α-quartz SiO2(10-10) with 7.6 vicinal silanols per nm², reaction O-H* + AlMe3 → O-AlMe2* + CH4 (first ligand exchange), 1.31 nm² simulation cell by r²SCAN+rVV10 → H-C distance at the transition state (a bond that the reaction forms) 1.37 Å, Al-O distance at the transition state (a bond that the reaction forms) 3.15 Å, O-H distance at the transition state (a bond that the reaction breaks) 1.27 Å, Al-C distance at the transition state (a bond that the reaction breaks) 2.11 Å, lower bound on the transition state's imaginary frequency 1008 cm-1
m-HfO2, Y–Li complex (Y_{Hf}–Li_{i}), charge +1, spin 1/2, about C1 symmetry, nucleus: Hf with 7 O at 2.04 to 2.20 Å, 2.1 Å from the atom with the most spin by PBEsol on HSE06 geometries (remark: a lower, rearranged state exists; the isotropic part lacks core polarization) → isotropic ¹⁷⁷Hf hyperfine coupling a -13.7 MHz, axial ¹⁷⁷Hf hyperfine coupling b (A∥ = a + 2b) -0.36 MHz